With LAK on r2SCAN geometries, we obtain for an O atom (bonded to 2 In and 1 Zn; to 2 In and 2 Zn without the defect; 1.71 Å from the defect) at interstitial H (charge -1; as a hydroxyl; nearest metals Zn at 2.5 Å, Zn at 2.7 Å, In at 2.8 Å, Zn at 2.8 Å and In at 3.1 Å) in amorphous In-Zn oxide (In:Zn = 1:2) (remark: such values missed their lab check; a learned potential made the glass; it may ionize in a larger cell; metals trap two of the electrons, and in HSE06 such forms are almost never as stable as charge +1; includes a lasting rearrangement of the glass) an oxygen-17 quadrupolar coupling C_Q of 1.55 MHz.

Calculations on the reaction Si-N + HCl → Si-Cl + H-N of one molecule with one Si-N bond in Si₂N₂O (amorphous) (attack on Si bonded to 1 O and 3 N, at one 1.72 Å bond chosen for a low-energy TS, the leaving N linking 3 Si with angles of 87° and 122° to that bond) with r2SCAN+rVV10 (remark: a learned potential made the glass; the attacked bond doesn't fully break) yield a calculated Γ-point electronic gap of the cell in the reaction's final state of 3.23 eV.

Calculations on the second transition state for Si-N bond cleavage in the silicon nitride cluster model SiF₃-NHSiF₃ by H₃PO₄ in water (3 further explicit waters, etchant at 1 mol/L, associative path; at this point: Si-O forms) with B3LYP-D4/C-PCM yield a distance between the central Si and the leaving N of 1.740 Å, a magnitude of the imaginary frequency ν‡ of 71 1/cm, a silicon–oxygen separation along the forming bond of 2.868 Å and a ∠(incoming group···central atom–leaving group) of 80 deg.

Calculations on the recoil ejection of H from the surface of Si(111), with one H on each top Si atom (kick 25° from the outward normal at a random open azimuth to the H atom, which has 1 H-Si bond to the surface and is outermost, 1.15 nm² cell at 0 K) with r2SCAN+rVV10 on r2SCAN geometries (remark: the same calculation in r2SCAN missed its lab check on differences between elements' cohesive energies) yield an energy to remove a neutral H atom to infinity without relaxation of 3.52 eV.

Calculations on an O atom (bonded to 1 In and 2 Ga; 2.84 Å from the defect) at interstitial H (charge -1; as a hydroxyl; nearest metals Zn at 2.5 Å, Zn at 2.6 Å, Ga at 2.7 Å, In at 2.9 Å and Zn at 3.0 Å) in amorphous indium gallium zinc oxide with an atomic ratio of In:Ga:Zn = 1:1:2 with r²SCAN (remark: not checked against measurements; a learned potential made the glass; metals trap two of the electrons, and in HSE06 such forms are almost never as stable as charge +1; includes a lasting rearrangement of the glass; without the cell's charged background, about 0.2 eV higher per unit of positive charge; with the core hole its sign may differ) yield an O 1s XPS binding energy shift (initial-state approximation) referenced to the mean of all O sites in the defect-free film of 0.53 eV and an O 1s BE shift (initial state only, same atom, defective minus pristine) of -0.10 eV.

With r²SCAN, we obtain for an In atom (bonded to 6 O; 3.86 Å from the defect) at interstitial H (charge -1; as H on metal; nearest metals In at 1.8 Å, Zn at 1.9 Å, In at 2.8 Å, Zn at 2.9 Å and In at 2.9 Å) in amorphous In-Zn oxide (In:Zn = 5:1) (remark: not checked against measurements; a learned potential made the glass; usually not the lowest form at this charge; without the cell's charged background, about 0.2 eV higher per unit of positive charge; with the core hole its sign may differ) an In 1s XPS binding energy shift (initial-state approximation) referenced to the mean of all In sites in the defect-free film of -0.19 eV and an In 1s BE shift (initial state only, same atom, defective minus pristine) of -0.06 eV.

Calculations on the reaction O-AlMe2* + H2O2 → O-AlMe(OOH)* + CH4 (co-reactant's ligand exchange; following O-H* + AlMe3 → O-AlMe2* + CH4; the grafted Al is bonded to one O and one OH of the surface) on α-cristobalite SiO₂(101) surface with 4.9 single silanol groups/nm² (1.63 nm² supercell) with transition-state theory on RPBE//r2SCAN+rVV10 (remark: r2SCAN+rVV10 missed its lab check on barriers) yield a log10 of the reaction rate per free site (s⁻¹) from the gas phase at 1 Torr and 100 °C of -3.1, a log10 of the reaction rate per free site (s⁻¹) from the gas phase at 1 Torr and 200 °C of -2.1, a log10 of the reaction rate per free site (s⁻¹) from the gas phase at 1 Torr and 300 °C of -1.5, a log10 of the reaction rate per free site (s⁻¹) from the gas phase at 1 Torr and 400 °C of -1.0, a log10 of the rate constant (s⁻¹) for reaction from the adsorbed state at 100 °C of 4.0 and a log10 of the rate constant (s⁻¹) for reaction from the adsorbed state at 200 °C of 5.8.

Calculations on HfO₂ in the polar orthorhombic Pca2_1 structure with Mg replacing 3.12% of the cations and O vacancies on 1.56% (compensating) and 1.56% (uncompensated) of the O sites (fully relaxed, one Hf₃₁MgO₆₂ SQS, uniform switching through the tetragonal P4_2/nmc structure) with HSE06 on r2SCAN+rVV10 geometries (remark: not checked against measurements) yield a ferroelectric switching energy barrier of 67.9 meV per formula unit.